Simulation summary

At the DFT (r2SCAN) level, a S substitutional on P (S(P)) in hexagonal CaCuP (No. 194) (substitution level 1/8) (remark: doubtful) shows a mean density of states in a window of roughly ±0.4 eV centred on EF of 0.214 states/eV per atom.
According to DFT (PBEsol), orthorhombic Hf3P2 (No. 62) has a mean density of states in a window of roughly ±0.4 eV centred on EF of 0.443 states/eV per atom.
At the PBE+D3(BJ) level, a substitutional Ba atom (Ba(Rb)) in body-centered cubic Rb (substitution level 1/32) shows a mean density of states in a window of roughly ±0.4 eV centred on EF of 0.967 states/eV per atom.
At the DFT (PBEsol) level, Mg2Y4Ni2CuAg (Amm2) shows a mean density of states in a window of roughly ±0.4 eV centred on EF of 0.765 states/eV per atom and an enthalpy of mixing ΔH_mix from the Cmmm end members MgY2NiAg and MgY2NiCu of 2.905 meV atom⁻¹.
According to WC, monoclinic Mo3Co3SnGeSi2 (No. 6) has a mean density of states in a window of roughly ±0.4 eV centred on EF of 0.914 states/eV per atom.
At the revPBE level, In substituting for Al (site 1 of 2) in D022 VAl3 (I4/mmm) (1 in 27) shows a mean density of states in a window of roughly ±0.4 eV centred on EF of 0.283 states/eV per atom.
According to rev-vdW-DF2, trigonal TaMoSe2Te2 (No. 156) has a mean density of states in a window of roughly ±0.4 eV centred on EF of 0.451 states/eV per atom.
According to DFT (PBEsol), trigonal Rh3Si2 (No. 164) has a mean density of states in a window of roughly ±0.4 eV centred on EF of 0.232 states/eV per atom.
At the DFT (PBE) level, C15 ZrMo2 (Fd-3m) shows a mean density of states in a window of roughly ±0.4 eV centred on EF of 0.635 states/eV per atom.
At the revPBE level, a neutral Si vacancy (site 3 of 4) in HfTiSi4 (Amm2) (30-atom cell) shows a mean density of states in a window of roughly ±0.4 eV centred on EF of 0.299 states/eV per atom.
At the DFT (r2SCAN) level, Sn substituting for Si (next to 4 Co) in Co2NiSi6 (C2/m) (1 in 24) shows a mean density of states in a window of roughly ±0.4 eV centred on EF of 0.220 states/eV per atom.
At the DFT (PBEsol) level, hcp Co (remark: doubtful) shows a mean density of states in a window of roughly ±0.4 eV centred on EF of 0.912 states/eV per atom.
At the DFT (PBEsol) level, delafossite PtCoO2 shows a mean density of states in a window of roughly ±0.4 eV centred on EF of 0.262 states/eV per atom.
At the DFT (PBEsol) level, a neutral Mo-on-Al antisite defect (Mo(Al)) (site 6 of 6) in orthorhombic Ti2NbMoAl12 (No. 47) (32-site supercell) shows a mean density of states in a window of roughly ±0.4 eV centred on EF of 0.383 states/eV per atom.
At the WC level, a neutral vacancy on the Sn sublattice (V(Sn)) in rhombohedral Au5CuSn6 (No. 148) (24-site supercell) shows a mean density of states in a window of roughly ±0.4 eV centred on EF of 0.369 states/eV per atom.
At the DFT (PBE) level, a neutral Cs self-interstitial (Cs(i)) in vacancy-ordered double perovskite Cs2MoCl6 (No. 225) (36-site supercell) (remark: doubtful) shows a mean density of states in a window of roughly ±0.4 eV centred on EF of 0.352 states/eV per atom and a spin polarisation in the vicinity of the Fermi level of 99.93 %.
According to DFT (PBEsol), Pd5InP (P4/mmm) has a mean density of states in a window of roughly ±0.4 eV centred on EF of 0.209 states/eV per atom.
At the DFT (PBE) level, Ti2Fe3Ga (P63/mmc) (remark: doubtful) shows a mean density of states in a window of roughly ±0.4 eV centred on EF of 0.749 states/eV per atom, a spin polarisation in the vicinity of the Fermi level of 6.83 % and a largest single-site spin moment (m_max) of 1.609 Bohr magnetons.
According to DFT (PBEsol), a neutral Sb self-interstitial (Sb(i)) in rhombohedral ordered In0.8Ga0.2Sb (No. 160) (30-site supercell) has a mean density of states in a window of roughly ±0.4 eV centred on EF of 0.109 states/eV per atom.
According to DFT (r2SCAN), monoclinic ordered Zr0.25Hf0.75N (No. 12) has a mean density of states in a window of roughly ±0.4 eV centred on EF of 0.293 states/eV per atom.
According to DFT-LDA, Sb substituting for Sn (next to 4 Ge) in Sn2SiGe3 (P3m1) (1 in 8) has a mean density of states in a window of roughly ±0.4 eV centred on EF of 0.164 states/eV per atom.
At the DFT (PBE) level, an In substitutional on Si (In(Si)) (next to 9 Si, 2 Ti and 3 Zr) in orthorhombic ordered Zr0.5Ti0.5Si2 (No. 22) (substitution level 1/24) shows a mean density of states in a window of roughly ±0.4 eV centred on EF of 0.380 states/eV per atom.
At the DFT (PBE) level, a neutral Si-on-Pt antisite defect (Si(Pt)) in tetragonal BaPtSi3 (No. 107) (25-site supercell) shows a mean density of states in a window of roughly ±0.4 eV centred on EF of 0.270 states/eV per atom.
At the PW91 level, Ga substituting for Ge (site 4 of 6) in SnGe6Pb (P3m1) (1 in 24) shows a mean density of states in a window of roughly ±0.4 eV centred on EF of 0.115 states/eV per atom.